{"formula": "amorphous TiO₂ surface with an OH density of 4.1 nm⁻²", "case": "inhibitor layer of pyridine (bound by pyridine + H* → C5H6N*), surface cell area 1.46 nm²", "xc": "r2SCAN+rVV10", "remark": "this method missed its lab check on layers' densities and losses; one more molecule would fit; one patch of a glass that a learned potential made", "reaction energy per added molecule (from 0.7 to 1.4 per nm²) [eV]": -1.05, "reaction energy per added molecule (from 1.4 to 2 per nm²) [eV]": -0.78}
{"formula": "pristine TiN(100)", "case": "inhibitor layer of aniline (bound by aniline → C6H6N* + ½ H2), surface cell area 1.78 nm²", "xc": "rev-vdW-DF2//r2SCAN+rVV10", "remark": "r2SCAN+rVV10 missed its lab check on layers' densities and losses; its electronic state is in doubt", "reaction energy per added molecule (from 3.4 to 3.9 per nm²) [eV]": -0.80, "reaction energy per added molecule (from 3.9 to 4.5 per nm²) [eV]": -0.83, "reaction energy per added molecule (from 4.5 to 5 per nm²) [eV]": 0.09}